Calculated properties

titanium disilicide (space group Cmcm, orthorhombic), unsupported (110) film with a thickness of 1.82 nm, made, 32 atomic layers, both faces Si-terminated and cut 0.40 Å above the next Si layer, 300 K, current along [001] | RPBE on rescaled r2SCAN geometries (remark: not checked against measurements) | Sharvin conductance per unit width 6.27 G₀/nm | ballistic conductance per unit area 0.264 ×10¹⁵ S/m² | ballistic conductance per area normalized to the bulk value 0.722 | bulk-normalized conductivity (CRTA, same τ as bulk) 0.399
reaction Mo(C6H6)2* → Mo(cyclo[CCHCHCHCHCH])(C6H6)* + H* on Mo/N-terminated β-Mo2N(001) | harmonic transition-state theory on rev-vdW-DF2 (remark: this method missed its lab check on barriers; an adsorbate's ring lies on the surface, and has nearly left its metal) | log10(k$_{rev}$/s⁻¹) at 300 °C, per site at unit coverages -15.4